Calculated properties

crystal; space group; system; functional; E_vac − E_VBM [eV]
Rb2PdH4(101); P42/mnm; top layer Rb, then 2 H, from the bulk band edges; r²SCAN; 4.29
K2OsCOBr5(001); Pnma; top layer O, then Br, C, Br, Br and 2 K, from the bulk band edges; HSE; 7.02